Relaxed structures from a DFT study of the etch step (*C)3SiH + H2O2(g) → (*C)2SiH(OH) + *C(OH) (H2O2 breaking the Si-C back bond) on 4H-SiC(0001), with one H on each top Si atom

They can include metastable forms, forms that only their symmetry keeps from distorting, and reference structures, such as a clean host or a free molecule. Many lattices were held, and may come from another functional. Learned potentials proposed many of the starting structures, and made any amorphous part.

A slab (48 C, 26 H, 2 O and 48 Si atoms), relaxed in r2SCAN+rVV10 with the first 36 atoms held:
124
Lattice="10.6518 0 0 -5.3259 9.2248 0 0 0 27.5" pbc="T T F"
H 0 0 6
H 5.326 0 6
H 2.663 1.537 6
H 7.989 1.537 6
H 0 3.075 6
H 5.326 3.075 6
H -2.663 4.612 6
H 2.663 4.612 6
H 0 6.15 6
H 5.326 6.15 6
H -2.663 7.687 6
H 2.663 7.687 6
C 0 0 7.098
C 5.326 0 7.098
C 2.663 1.537 7.098
C 7.989 1.537 7.098
C 0 3.075 7.098
C 5.326 3.075 7.098
C -2.663 4.612 7.098
C 2.663 4.612 7.098
C 0 6.15 7.098
C 5.326 6.15 7.098
C -2.663 7.687 7.098
C 2.663 7.687 7.098
Si 3.551 0 7.729
Si 8.877 0 7.729
Si 0.888 1.537 7.729
Si 6.214 1.537 7.729
Si -1.775 3.075 7.729
Si 3.551 3.075 7.729
Si 0.888 4.612 7.729
Si 6.213 4.612 7.729
Si -1.775 6.15 7.729
Si 3.551 6.15 7.729
Si -4.438 7.687 7.729
Si 0.888 7.687 7.729
C 3.551 0 9.615
C 8.877 0 9.615
C 0.888 1.537 9.615
C 6.214 1.537 9.615
C -1.775 3.075 9.615
C 3.551 3.075 9.615
C 0.888 4.612 9.615
C 6.214 4.612 9.615
C -1.775 6.15 9.615
C 3.551 6.15 9.615
C -4.438 7.687 9.615
C 0.888 7.687 9.615
Si 0 0 10.244
Si 5.326 0 10.244
Si 2.663 1.537 10.243
Si 7.989 1.537 10.244
Si 0 3.075 10.244
Si 5.326 3.075 10.243
Si -2.663 4.612 10.244
Si 2.663 4.612 10.243
Si 0 6.15 10.244
Si 5.326 6.15 10.243
Si -2.663 7.687 10.244
Si 2.663 7.687 10.244
C 0 0 12.126
C 5.326 -0.001 12.126
C 2.662 1.537 12.125
C 7.989 1.537 12.126
C 0 3.075 12.126
C 5.326 3.075 12.125
C -2.663 4.612 12.126
C 2.663 4.612 12.125
C 0 6.15 12.126
C 5.326 6.15 12.125
C -2.663 7.687 12.126
C 2.663 7.687 12.126
Si 1.775 0 12.761
Si 7.101 0 12.761
Si -0.887 1.537 12.761
Si 4.438 1.536 12.758
Si 1.775 3.075 12.76
Si 7.102 3.075 12.761
Si -0.888 4.612 12.762
Si 4.438 4.613 12.757
Si -3.55 6.15 12.76
Si 1.775 6.15 12.761
Si -0.888 7.687 12.761
Si 4.438 7.687 12.76
C 4.438 4.613 14.648
C 1.775 0 14.652
C 7.101 0 14.651
C -0.887 1.537 14.651
C 4.437 1.536 14.65
C 1.775 3.075 14.652
C 7.102 3.074 14.654
C -0.888 4.612 14.652
C -3.551 6.15 14.651
C 1.775 6.149 14.653
C -0.888 7.687 14.653
C 4.438 7.687 14.652
Si 0 0.001 15.271
Si 5.327 0 15.27
Si 2.662 1.537 15.269
Si 7.99 1.536 15.274
Si -0.001 3.075 15.272
Si 5.325 3.074 15.254
Si -2.662 4.613 15.277
Si 2.663 4.612 15.268
Si -0.001 6.149 15.271
Si 5.327 6.15 15.266
Si -2.664 7.687 15.271
Si 2.662 7.688 15.27
H 5.309 3.067 16.748
H 0.001 0 16.76
H 5.327 0.006 16.761
H 2.663 1.537 16.759
H 7.992 1.532 16.761
H 0.001 3.074 16.761
H -2.665 4.617 16.764
H 2.674 4.612 16.759
H 0.001 6.149 16.761
H 5.322 6.143 16.757
H -2.665 7.686 16.76
H 2.663 7.689 16.761
H 5.622 4.139 18.277
O 7.086 3.172 18.964
O 6.174 4.3 19.06
H 6.761 2.621 19.69

A slab (48 C, 26 H, 2 O and 48 Si atoms), relaxed in r2SCAN+rVV10 with the first 36 atoms held:
124
Lattice="10.6518 0 0 -5.3259 9.2248 0 0 0 27.5" pbc="T T F"
H 0 0 6
H 5.326 0 6
H 2.663 1.537 6
H 7.989 1.537 6
H 0 3.075 6
H 5.326 3.075 6
H -2.663 4.612 6
H 2.663 4.612 6
H 0 6.15 6
H 5.326 6.15 6
H -2.663 7.687 6
H 2.663 7.687 6
C 0 0 7.098
C 5.326 0 7.098
C 2.663 1.537 7.098
C 7.989 1.537 7.098
C 0 3.075 7.098
C 5.326 3.075 7.098
C -2.663 4.612 7.098
C 2.663 4.612 7.098
C 0 6.15 7.098
C 5.326 6.15 7.098
C -2.663 7.687 7.098
C 2.663 7.687 7.098
Si 3.551 0 7.729
Si 8.877 0 7.729
Si 0.888 1.537 7.729
Si 6.214 1.537 7.729
Si -1.775 3.075 7.729
Si 3.551 3.075 7.729
Si 0.888 4.612 7.729
Si 6.213 4.612 7.729
Si -1.775 6.15 7.729
Si 3.551 6.15 7.729
Si -4.438 7.687 7.729
Si 0.888 7.687 7.729
C 3.551 0 9.615
C 8.877 0 9.615
C 0.888 1.537 9.615
C 6.214 1.537 9.615
C -1.775 3.075 9.615
C 3.551 3.074 9.615
C 0.888 4.612 9.615
C 6.214 4.612 9.615
C -1.775 6.15 9.615
C 3.551 6.15 9.615
C -4.438 7.687 9.615
C 0.888 7.687 9.614
Si 0 0 10.244
Si 5.326 0 10.243
Si 2.663 1.537 10.244
Si 7.989 1.538 10.243
Si 0 3.075 10.243
Si 5.326 3.075 10.244
Si -2.663 4.613 10.245
Si 2.663 4.612 10.243
Si 0 6.15 10.242
Si 5.326 6.15 10.243
Si -2.663 7.687 10.244
Si 2.663 7.688 10.243
C 0 0 12.126
C 5.326 0 12.125
C 2.662 1.536 12.125
C 7.989 1.538 12.125
C 0 3.075 12.125
C 5.326 3.075 12.125
C -2.663 4.613 12.127
C 2.663 4.612 12.125
C 0 6.15 12.124
C 5.327 6.15 12.126
C -2.663 7.687 12.127
C 2.663 7.688 12.125
Si 1.775 0 12.763
Si 7.101 0.001 12.759
Si -0.888 1.538 12.76
Si 4.438 1.537 12.76
Si 1.776 3.074 12.759
Si 7.101 3.075 12.762
Si -0.887 4.612 12.759
Si 4.439 4.612 12.76
Si -3.55 6.149 12.764
Si 1.775 6.15 12.757
Si -0.887 7.688 12.76
Si 4.438 7.688 12.758
C -0.887 1.538 14.65
C 4.438 1.538 14.648
C -0.887 4.613 14.649
C 1.774 6.15 14.648
C -0.887 7.688 14.649
C 1.775 0 14.655
C 7.102 0.001 14.653
C 1.777 3.075 14.651
C 7.101 3.075 14.653
C 4.442 4.618 14.652
C 7.099 6.149 14.659
C 4.44 7.685 14.652
Si 0 0.003 15.271
Si 5.325 0.001 15.27
Si 2.666 1.538 15.272
Si 7.99 1.539 15.272
Si 0.001 3.076 15.268
Si 5.325 3.073 15.276
Si -2.66 4.609 15.273
Si 2.664 4.613 15.262
Si -0.001 6.15 15.267
Si 5.331 6.152 15.256
Si -2.66 7.689 15.276
Si 2.661 7.687 15.257
H 5.324 0.002 16.759
H 10.642 0.015 16.76
H 2.668 1.542 16.761
H 7.992 1.537 16.761
H 0.001 3.076 16.758
H 5.319 3.057 16.762
H -2.64 4.602 16.761
H 2.663 4.622 16.754
H 0.002 6.15 16.757
H -2.637 7.698 16.763
H 2.665 7.677 16.752
O 5.429 6.164 16.91
H 4.625 6.324 17.415
H 6.08 4.91 18.321
O 5.964 4.319 19.077
H 6.644 4.582 19.703

A slab (48 C, 26 H, 2 O and 48 Si atoms), relaxed in r2SCAN+rVV10 with the first 36 atoms held:
124
Lattice="10.6518 0 0 -5.3259 9.2248 0 0 0 27.5" pbc="T T F"
H 0 0 6
H 5.326 0 6
H 2.663 1.537 6
H 7.989 1.537 6
H 0 3.075 6
H 5.326 3.075 6
H -2.663 4.612 6
H 2.663 4.612 6
H 0 6.15 6
H 5.326 6.15 6
H -2.663 7.687 6
H 2.663 7.687 6
C 0 0 7.098
C 5.326 0 7.098
C 2.663 1.537 7.098
C 7.989 1.537 7.098
C 0 3.075 7.098
C 5.326 3.075 7.098
C -2.663 4.612 7.098
C 2.663 4.612 7.098
C 0 6.15 7.098
C 5.326 6.15 7.098
C -2.663 7.687 7.098
C 2.663 7.687 7.098
Si 3.551 0 7.729
Si 8.877 0 7.729
Si 0.888 1.537 7.729
Si 6.214 1.537 7.729
Si -1.775 3.075 7.729
Si 3.551 3.075 7.729
Si 0.888 4.612 7.729
Si 6.213 4.612 7.729
Si -1.775 6.15 7.729
Si 3.551 6.15 7.729
Si -4.438 7.687 7.729
Si 0.888 7.687 7.729
C 8.878 0 9.607
C 0.883 1.544 9.613
C 6.215 1.536 9.614
C -1.775 3.078 9.618
C 3.55 3.075 9.608
C 0.888 4.614 9.619
C 6.217 4.613 9.62
C -1.779 6.143 9.626
C 3.559 6.152 9.614
C -4.437 7.69 9.62
C 0.885 7.682 9.613
C -1.779 9.219 9.613
Si -0.001 0.007 10.241
Si 2.66 1.537 10.231
Si 7.996 1.537 10.233
Si 5.323 3.076 10.234
Si 2.668 4.616 10.237
Si 2.664 7.689 10.232
Si -0.003 9.22 10.235
Si -0.004 3.081 10.256
Si 7.987 4.605 10.27
Si -0.005 6.145 10.255
Si 5.335 6.151 10.255
Si -2.664 7.68 10.256
C -0.002 0.013 12.121
C 2.656 1.537 12.103
C 8.004 1.529 12.11
C -0.004 3.085 12.146
C 5.313 3.074 12.111
C 2.673 4.62 12.114
C -0.008 6.144 12.141
C 5.342 6.153 12.147
C -2.662 7.673 12.143
C 2.665 7.694 12.104
C -0.005 9.223 12.111
C 7.982 4.591 12.184
Si 1.774 0.001 12.743
Si 7.097 0.01 12.739
Si 4.427 1.532 12.732
Si 1.782 3.085 12.738
Si 1.781 6.161 12.737
Si 4.44 7.699 12.742
Si -0.887 1.547 12.785
Si 7.078 3.026 12.755
Si -0.896 4.611 12.839
Si 4.446 4.616 12.761
Si -3.536 6.133 12.835
Si -0.883 7.688 12.773
C 1.782 0.019 14.622
C 7.083 0.043 14.604
C 4.409 1.522 14.609
C 6.941 2.762 14.609
C 1.814 3.11 14.608
C 1.809 6.199 14.612
C 4.451 7.721 14.617
C -0.849 1.569 14.694
C -0.874 4.632 14.727
C 4.463 4.629 14.665
C -3.524 6.147 14.737
C -0.873 7.701 14.678
Si 2.655 1.568 15.245
Si 2.697 7.756 15.248
Si 0.023 0.016 15.265
Si 5.34 0.038 15.259
Si 0.077 3.122 15.304
Si 5.259 3.059 15.332
Si 2.685 4.653 15.252
Si 0.057 6.179 15.292
Si 5.331 6.189 15.274
Si -2.65 7.736 15.294
Si 8.137 1.724 15.527
Si -2.492 4.895 15.901
O 8.586 3.231 16.584
H 5.354 0.076 16.748
H 2.659 1.568 16.734
H 2.651 4.65 16.74
H 5.118 6.37 16.739
H 2.683 7.742 16.735
H 7.933 1.018 16.82
H 5.102 2.887 16.789
H 0.34 3.058 16.762
H -1.778 5.828 16.815
H 0.258 6.237 16.761
H -2.704 7.879 16.774
H -5.281 9.192 16.754
O 6.816 4.63 16.986
H 8.144 3.167 17.443
H 6.442 5.432 17.363

A slab (48 C, 26 H, 2 O and 48 Si atoms), relaxed in r2SCAN+rVV10 with the first 36 atoms held:
124
Lattice="10.6518 0 0 -5.3259 9.2248 0 0 0 27.5" pbc="T T F"
H 0 0 6
H 5.326 0 6
H 2.663 1.537 6
H 7.989 1.537 6
H 0 3.075 6
H 5.326 3.075 6
H -2.663 4.612 6
H 2.663 4.612 6
H 0 6.15 6
H 5.326 6.15 6
H -2.663 7.687 6
H 2.663 7.687 6
C 0 0 7.098
C 5.326 0 7.098
C 2.663 1.537 7.098
C 7.989 1.537 7.098
C 0 3.075 7.098
C 5.326 3.075 7.098
C -2.663 4.612 7.098
C 2.663 4.612 7.098
C 0 6.15 7.098
C 5.326 6.15 7.098
C -2.663 7.687 7.098
C 2.663 7.687 7.098
Si 3.551 0 7.729
Si 8.877 0 7.729
Si 0.888 1.537 7.729
Si 6.214 1.537 7.729
Si -1.775 3.075 7.729
Si 3.551 3.075 7.729
Si 0.888 4.612 7.729
Si 6.213 4.612 7.729
Si -1.775 6.15 7.729
Si 3.551 6.15 7.729
Si -4.438 7.687 7.729
Si 0.888 7.687 7.729
C 8.873 0.003 9.609
C 0.881 1.544 9.614
C 6.214 1.538 9.61
C -1.778 3.079 9.625
C 3.556 3.073 9.61
C 0.889 4.612 9.617
C 6.219 4.612 9.625
C -1.778 6.146 9.624
C 3.559 6.146 9.613
C -4.439 7.688 9.616
C 0.887 7.683 9.611
C -1.78 9.222 9.611
Si 5.324 -0.001 10.226
Si 10.646 0.003 10.237
Si 2.658 1.54 10.23
Si 7.986 1.539 10.242
Si 5.33 3.074 10.244
Si 2.668 4.608 10.237
Si 2.668 7.683 10.228
Si -0.006 3.083 10.257
Si -2.662 4.614 10.273
Si -0.002 6.146 10.25
Si 5.335 6.149 10.256
Si -2.666 7.683 10.25
C 5.325 0.003 12.095
C 10.641 0.004 12.112
C 2.652 1.544 12.099
C 7.982 1.537 12.129
C -0.013 3.091 12.149
C 5.332 3.07 12.134
C 2.671 4.604 12.112
C 5.344 6.148 12.147
C 0 6.15 12.132
C -2.665 7.686 12.133
C 2.674 7.679 12.096
C -2.659 4.618 12.189
Si 1.764 0.009 12.734
Si 4.42 1.526 12.724
Si 1.788 6.144 12.732
Si -0.882 7.701 12.747
Si 1.772 9.199 12.719
Si 9.759 1.541 12.759
Si 1.768 3.078 12.756
Si 7.107 3.077 12.779
Si -0.888 4.633 12.838
Si 4.442 4.612 12.758
Si -3.535 6.157 12.835
Si 4.444 7.685 12.753
C 1.738 0.035 14.596
C 4.362 1.486 14.604
C 1.756 3.08 14.647
C 1.822 6.132 14.594
C -0.871 7.727 14.616
C 4.45 7.681 14.643
C 1.761 9.115 14.591
C 9.736 1.543 14.652
C 6.958 2.816 14.69
C 4.447 4.601 14.652
C -0.832 4.678 14.742
C -3.534 6.223 14.74
Si 7.975 1.343 15.229
Si 2.608 1.53 15.238
Si 5.179 2.991 15.224
Si 2.654 4.61 15.25
Si 2.682 7.632 15.233
Si 0 9.223 15.227
Si 5.323 9.224 15.249
Si -0.021 3.09 15.295
Si 5.338 6.149 15.294
Si 0.082 6.222 15.283
Si -2.649 7.793 15.283
O 7.555 3.661 15.738
Si -2.32 5.231 15.799
H -1.593 6.452 16.317
H 7.211 3.44 16.628
H 5.363 0.054 16.716
H 7.931 1.347 16.721
H 2.638 1.52 16.728
H 5.255 2.985 16.721
H 2.648 4.629 16.74
H 0.355 6.301 16.748
H 2.66 7.655 16.724
H -2.722 8.06 16.749
H -5.308 9.224 16.739
H 0.012 3.014 16.783
H 5.253 6.141 16.782
O -2.624 4.925 17.451
H -2.293 5.6 18.046

A slab (48 C, 26 H, 2 O and 48 Si atoms), relaxed in r2SCAN+rVV10 with the first 36 atoms held:
124
Lattice="10.6518 0 0 -5.3259 9.2248 0 0 0 27.5" pbc="T T F"
H 0 0 6
H 5.326 0 6
H 2.663 1.537 6
H 7.989 1.537 6
H 0 3.075 6
H 5.326 3.075 6
H -2.663 4.612 6
H 2.663 4.612 6
H 0 6.15 6
H 5.326 6.15 6
H -2.663 7.687 6
H 2.663 7.687 6
C 0 0 7.098
C 5.326 0 7.098
C 2.663 1.537 7.098
C 7.989 1.537 7.098
C 0 3.075 7.098
C 5.326 3.075 7.098
C -2.663 4.612 7.098
C 2.663 4.612 7.098
C 0 6.15 7.098
C 5.326 6.15 7.098
C -2.663 7.687 7.098
C 2.663 7.687 7.098
Si 3.551 0 7.729
Si 8.877 0 7.729
Si 0.888 1.537 7.729
Si 6.214 1.537 7.729
Si -1.775 3.075 7.729
Si 3.551 3.075 7.729
Si 0.888 4.612 7.729
Si 6.213 4.612 7.729
Si -1.775 6.15 7.729
Si 3.551 6.15 7.729
Si -4.438 7.687 7.729
Si 0.888 7.687 7.729
C 3.551 0 9.615
C 8.877 0 9.615
C 0.888 1.538 9.616
C 6.214 1.537 9.616
C -1.775 3.075 9.615
C 3.551 3.075 9.615
C 0.888 4.612 9.615
C 6.214 4.612 9.616
C -1.775 6.15 9.615
C 3.551 6.15 9.615
C -4.438 7.687 9.616
C 0.888 7.687 9.616
Si 0.001 0 10.245
Si 5.327 0 10.244
Si 2.663 1.537 10.244
Si 7.99 1.537 10.244
Si 0 3.075 10.244
Si 5.327 3.075 10.244
Si -2.662 4.612 10.244
Si 2.664 4.612 10.244
Si 0 6.15 10.244
Si 5.326 6.15 10.243
Si -2.662 7.688 10.244
Si 2.664 7.688 10.244
C 0.001 0 12.127
C 5.327 0 12.127
C 2.664 1.537 12.126
C 7.99 1.537 12.126
C 0.001 3.075 12.127
C 5.326 3.075 12.126
C -2.662 4.612 12.127
C 2.664 4.612 12.126
C 0.001 6.15 12.127
C 5.326 6.15 12.126
C -2.662 7.687 12.126
C 2.664 7.688 12.126
Si 1.776 0 12.762
Si 7.102 0 12.762
Si -0.887 1.537 12.762
Si 4.439 1.537 12.762
Si 1.776 3.075 12.761
Si 7.101 3.074 12.76
Si -0.887 4.612 12.761
Si 4.439 4.612 12.761
Si 1.777 6.15 12.759
Si -3.55 6.15 12.759
Si -0.887 7.688 12.761
Si 4.439 7.687 12.761
C 1.777 6.15 14.649
C -3.55 6.15 14.65
C 1.777 0 14.654
C 7.102 0 14.654
C -0.887 1.537 14.653
C 4.439 1.537 14.653
C 1.777 3.075 14.651
C 7.101 3.074 14.651
C -0.887 4.612 14.656
C 4.439 4.612 14.653
C -0.887 7.688 14.653
C 4.439 7.687 14.653
Si 0.001 0 15.272
Si 5.327 0.001 15.275
Si 2.664 1.537 15.272
Si 7.99 1.537 15.274
Si 0.003 3.073 15.271
Si 5.326 3.074 15.271
Si 2.663 4.612 15.268
Si 7.987 4.612 15.262
Si 5.327 6.15 15.269
Si 0.004 6.151 15.264
Si -2.663 7.687 15.269
Si 2.664 7.687 15.271
H 0.001 -0.001 16.761
H 5.325 0 16.765
H 2.663 1.54 16.761
H 7.991 1.541 16.763
H 0.009 3.071 16.761
H 5.325 3.077 16.76
H 2.658 4.613 16.759
H 7.976 4.606 16.753
H 5.333 6.148 16.76
H 0.016 6.161 16.755
H -2.666 7.683 16.76
H 2.662 7.682 16.761
H -2.402 5.8 18.369
H -0.187 4.973 18.454
O -0.976 4.718 18.956
O -1.682 5.985 18.992

A slab (48 C, 26 H, 2 O and 48 Si atoms), relaxed in r2SCAN+rVV10 with the first 36 atoms held:
124
Lattice="10.6518 0 0 -5.3259 9.2248 0 0 0 27.5" pbc="T T F"
H 0 0 6
H 5.326 0 6
H 2.663 1.537 6
H 7.989 1.537 6
H 0 3.075 6
H 5.326 3.075 6
H -2.663 4.612 6
H 2.663 4.612 6
H 0 6.15 6
H 5.326 6.15 6
H -2.663 7.687 6
H 2.663 7.687 6
C 0 0 7.098
C 5.326 0 7.098
C 2.663 1.537 7.098
C 7.989 1.537 7.098
C 0 3.075 7.098
C 5.326 3.075 7.098
C -2.663 4.612 7.098
C 2.663 4.612 7.098
C 0 6.15 7.098
C 5.326 6.15 7.098
C -2.663 7.687 7.098
C 2.663 7.687 7.098
Si 3.551 0 7.729
Si 8.877 0 7.729
Si 0.888 1.537 7.729
Si 6.214 1.537 7.729
Si -1.775 3.075 7.729
Si 3.551 3.075 7.729
Si 0.888 4.612 7.729
Si 6.213 4.612 7.729
Si -1.775 6.15 7.729
Si 3.551 6.15 7.729
Si -4.438 7.687 7.729
Si 0.888 7.687 7.729
C 8.871 0.006 9.614
C 0.888 1.536 9.607
C 6.211 1.537 9.62
C -1.777 3.077 9.62
C 3.557 3.074 9.613
C 0.888 4.613 9.614
C 6.221 4.612 9.625
C -1.778 6.148 9.618
C 3.556 6.15 9.613
C 0.886 7.688 9.606
C 6.212 7.687 9.618
C -1.779 9.218 9.613
Si 10.647 0.002 10.237
Si 2.665 1.535 10.231
Si 0 3.072 10.233
Si 2.668 4.612 10.236
Si -0.003 6.156 10.234
Si 2.661 7.687 10.232
Si -0.006 9.22 10.241
Si 7.983 1.544 10.255
Si 5.332 3.077 10.256
Si -2.657 4.613 10.269
Si 5.332 6.148 10.255
Si -2.666 7.681 10.256
C 10.64 0.004 12.113
C 2.665 1.532 12.102
C 7.977 1.549 12.146
C 0.007 3.063 12.11
C 5.336 3.082 12.143
C 2.666 4.609 12.112
C 5.335 6.145 12.14
C 0 6.165 12.11
C -2.67 7.678 12.145
C 2.655 7.685 12.104
C -0.011 9.216 12.12
C -2.643 4.616 12.182
Si 1.764 0 12.739
Si 4.437 1.535 12.743
Si 1.785 3.068 12.732
Si 1.769 6.142 12.742
Si 4.426 7.686 12.738
Si 1.764 9.22 12.742
Si 9.756 1.541 12.761
Si 7.108 3.094 12.835
Si -0.837 4.615 12.755
Si 4.435 4.615 12.773
Si -3.546 6.142 12.839
Si -0.897 7.682 12.785
C 1.727 0.014 14.609
C 4.417 1.532 14.621
C 1.8 3.057 14.609
C -0.547 4.623 14.609
C 1.745 6.116 14.609
C 4.38 7.69 14.612
C 1.739 9.218 14.616
C 9.737 1.545 14.664
C 7.09 3.096 14.736
C 4.418 4.616 14.678
C 7.075 6.151 14.726
C -0.934 7.702 14.694
Si 2.639 1.516 15.245
Si 2.589 7.683 15.248
Si 5.299 0.009 15.264
Si 7.952 1.52 15.276
Si 0.042 3.021 15.33
Si 5.276 3.059 15.294
Si 2.622 4.606 15.26
Si 5.271 6.183 15.292
Si -2.741 7.728 15.305
Si 5.281 9.22 15.252
Si -0.224 6.181 15.52
Si 7.657 4.615 15.901
O -1.772 5.814 16.578
H 7.902 1.242 16.74
H 2.638 1.521 16.733
H 2.586 4.59 16.749
H 2.61 7.687 16.736
H 5.302 9.195 16.74
H 5.33 0.054 16.753
H 5.179 2.937 16.774
H 0.267 2.97 16.787
H 6.484 4.766 16.807
H 5.12 6.33 16.761
H 0.466 6.352 16.825
H -2.82 7.986 16.764
O 8.547 3.582 16.994
H 8.03 2.867 17.379
H -1.496 5.473 17.441

A slab (48 C, 26 H, 2 O and 48 Si atoms), relaxed in r2SCAN+rVV10 with the first 36 atoms held:
124
Lattice="10.6518 0 0 -5.3259 9.2248 0 0 0 27.5" pbc="T T F"
H 0 0 6
H 5.326 0 6
H 2.663 1.537 6
H 7.989 1.537 6
H 0 3.075 6
H 5.326 3.075 6
H -2.663 4.612 6
H 2.663 4.612 6
H 0 6.15 6
H 5.326 6.15 6
H -2.663 7.687 6
H 2.663 7.687 6
C 0 0 7.098
C 5.326 0 7.098
C 2.663 1.537 7.098
C 7.989 1.537 7.098
C 0 3.075 7.098
C 5.326 3.075 7.098
C -2.663 4.612 7.098
C 2.663 4.612 7.098
C 0 6.15 7.098
C 5.326 6.15 7.098
C -2.663 7.687 7.098
C 2.663 7.687 7.098
Si 3.551 0 7.729
Si 8.877 0 7.729
Si 0.888 1.537 7.729
Si 6.214 1.537 7.729
Si -1.775 3.075 7.729
Si 3.551 3.075 7.729
Si 0.888 4.612 7.729
Si 6.213 4.612 7.729
Si -1.775 6.15 7.729
Si 3.551 6.15 7.729
Si -4.438 7.687 7.729
Si 0.888 7.687 7.729
C 8.876 0.009 9.614
C 0.887 1.543 9.61
C 6.214 1.535 9.616
C -1.778 3.08 9.625
C 3.556 3.072 9.611
C 0.887 4.612 9.61
C 6.219 4.612 9.623
C -1.778 6.145 9.625
C 3.555 6.152 9.611
C -4.438 7.688 9.616
C 0.887 7.682 9.609
C -1.777 9.215 9.615
Si 0.001 0.006 10.236
Si 2.664 1.532 10.229
Si -0.001 3.079 10.244
Si 5.332 3.073 10.249
Si 2.665 4.611 10.225
Si -0.001 6.146 10.242
Si 5.33 6.15 10.248
Si 2.664 7.693 10.227
Si 0 9.218 10.236
Si 7.985 1.545 10.255
Si 7.988 4.612 10.272
Si -2.668 7.678 10.256
C 0.004 0.011 12.112
C 2.663 1.524 12.099
C 7.982 1.553 12.146
C 0.001 3.082 12.134
C 5.329 3.073 12.131
C 2.661 4.61 12.093
C 0.004 6.143 12.129
C 5.326 6.149 12.13
C -2.67 7.668 12.148
C 2.665 7.701 12.095
C 0.002 9.213 12.112
C 7.982 4.613 12.187
Si 4.436 1.523 12.732
Si 1.795 3.064 12.723
Si 4.424 4.61 12.743
Si 1.8 6.16 12.718
Si 4.437 7.701 12.731
Si 7.1 0.005 12.752
Si -0.889 1.54 12.757
Si 7.088 3.084 12.833
Si -0.893 4.616 12.779
Si 7.083 6.139 12.836
Si -0.888 7.68 12.757
Si -3.549 9.216 12.754
C 7.099 0.011 14.642
C 4.425 1.487 14.594
C 1.856 3.034 14.602
C 4.395 4.605 14.611
C 1.876 6.191 14.59
C 4.429 7.735 14.593
C -3.546 9.205 14.645
C -0.884 1.549 14.65
C 7.03 3.051 14.737
C -0.593 4.617 14.691
C 7.016 6.164 14.739
C -0.88 7.659 14.651
Si 2.695 1.493 15.236
Si 0.144 2.988 15.223
Si 2.665 4.611 15.224
Si 0.175 6.234 15.229
Si 2.7 7.73 15.233
Si -5.32 9.217 15.248
Si 0 9.222 15.247
Si 7.982 1.547 15.293
Si 5.227 3.034 15.281
Si 5.221 6.183 15.28
Si -2.668 7.66 15.294
O -1.624 4.714 15.74
Si 7.279 4.598 15.795
H 5.856 4.615 16.309
H -1.261 4.526 16.63
H 5.313 0.014 16.737
H 2.689 1.527 16.727
H 5.033 2.834 16.747
H 0.113 3.054 16.72
H 2.607 4.614 16.713
H 0.195 6.196 16.721
H 5.015 6.376 16.745
H 2.691 7.7 16.723
H 5.318 9.202 16.739
H 8.029 1.48 16.78
H -2.622 7.727 16.782
O 7.686 4.486 17.448
H 6.93 4.434 18.035

A slab (48 C, 26 H, 2 O and 48 Si atoms), relaxed in r2SCAN+rVV10 with the first 36 atoms held:
124
Lattice="10.6518 0 0 -5.3259 9.2248 0 0 0 27.5" pbc="T T F"
H 0 0 6
H 5.326 0 6
H 2.663 1.537 6
H 7.989 1.537 6
H 0 3.075 6
H 5.326 3.075 6
H -2.663 4.612 6
H 2.663 4.612 6
H 0 6.15 6
H 5.326 6.15 6
H -2.663 7.687 6
H 2.663 7.687 6
C 0 0 7.098
C 5.326 0 7.098
C 2.663 1.537 7.098
C 7.989 1.537 7.098
C 0 3.075 7.098
C 5.326 3.075 7.098
C -2.663 4.612 7.098
C 2.663 4.612 7.098
C 0 6.15 7.098
C 5.326 6.15 7.098
C -2.663 7.687 7.098
C 2.663 7.687 7.098
Si 3.551 0 7.729
Si 8.877 0 7.729
Si 0.888 1.537 7.729
Si 6.214 1.537 7.729
Si -1.775 3.075 7.729
Si 3.551 3.075 7.729
Si 0.888 4.612 7.729
Si 6.213 4.612 7.729
Si -1.775 6.15 7.729
Si 3.551 6.15 7.729
Si -4.438 7.687 7.729
Si 0.888 7.687 7.729
C 3.551 0 9.615
C 8.877 0 9.615
C 0.888 1.537 9.615
C 6.214 1.537 9.615
C -1.775 3.075 9.615
C 3.551 3.075 9.615
C 0.888 4.612 9.615
C 6.214 4.612 9.615
C -1.775 6.15 9.615
C 3.551 6.15 9.615
C -4.438 7.687 9.615
C 0.888 7.687 9.615
Si 0 0 10.244
Si 5.326 0 10.244
Si 2.663 1.537 10.243
Si 7.989 1.537 10.243
Si 0 3.075 10.243
Si 5.326 3.075 10.244
Si -2.663 4.612 10.243
Si 2.663 4.612 10.244
Si 0 6.15 10.243
Si 5.326 6.15 10.243
Si -2.663 7.688 10.243
Si 2.663 7.687 10.243
C 0 0 12.125
C 5.326 0 12.125
C 2.663 1.537 12.125
C 7.989 1.537 12.125
C 0 3.075 12.125
C 5.326 3.075 12.126
C -2.663 4.612 12.126
C 2.663 4.612 12.125
C 0 6.15 12.126
C 5.325 6.15 12.125
C -2.663 7.688 12.124
C 2.663 7.687 12.125
Si 1.776 0 12.76
Si 7.101 -0.001 12.76
Si -0.888 1.537 12.758
Si 4.439 1.537 12.761
Si 1.776 3.075 12.759
Si 7.101 3.074 12.76
Si -0.887 4.612 12.76
Si 4.438 4.612 12.761
Si 1.776 6.15 12.761
Si -3.551 6.151 12.757
Si -0.888 7.688 12.759
Si 4.438 7.687 12.76
C -0.888 1.537 14.649
C 1.777 3.075 14.649
C -3.551 6.151 14.648
C -0.888 7.688 14.65
C 1.775 0 14.652
C 7.101 0 14.651
C 4.439 1.537 14.652
C 7.101 3.074 14.652
C -0.887 4.612 14.654
C 4.438 4.612 14.652
C 1.775 6.15 14.652
C 4.438 7.687 14.652
Si 0 0 15.268
Si 5.326 0 15.27
Si 2.664 1.537 15.27
Si 7.989 1.536 15.268
Si 0.002 3.072 15.261
Si 5.325 3.075 15.273
Si 2.663 4.612 15.272
Si 7.987 4.614 15.261
Si 5.326 6.149 15.269
Si 0.001 6.152 15.269
Si -2.662 7.686 15.267
Si 2.663 7.687 15.271
H -0.003 0.006 16.759
H 2.661 1.539 16.759
H 7.992 1.534 16.758
H 0.015 3.068 16.752
H 5.328 3.075 16.761
H 2.661 4.61 16.761
H 7.975 4.621 16.752
H -0.003 6.155 16.759
H 5.331 6.15 16.758
H -2.661 7.679 16.757
H 2.663 7.688 16.76
H -0.001 9.222 16.76
H -1.101 2.662 18.405
H -1.544 4.987 18.418
O -1.69 3.19 18.966
O -0.968 4.45 18.983
